Simulation summary

According to r²SCAN+rVV10, NaCl-type LaP (100) has a specific surface energy of 0.81 J/m^2.